DFT results

Crystal, System, Method, Remark, Activation energy (Ea) relative to the adsorbed reactant state [eV]
MoO2Cl(a) → MoOCl(a) + O(a) on the Mo(110) surface with a preadsorbed oxygen density of 8.0 atoms/nm², cell cross-section 1.12 nm^2, r2SCAN+rVV10//rev-vdW-DF2, "the same calculation in rev-vdW-DF2 missed its lab check on clean surfaces' barriers; the layer rearranges into a higher form than its reference, and a lower one may exist; the barrier may be too high, as the path starts above the reactants' lowest state; the saddle has no imaginary mode on a rigid slab", 0.56
CH2C(CH2)CH2O* → TMM* + O* on the Ru(10-15) surface, tmm: trimethylenemethane, r2SCAN+rVV10//rev-vdW-DF2, the same calculation in rev-vdW-DF2 missed its lab check, 0.89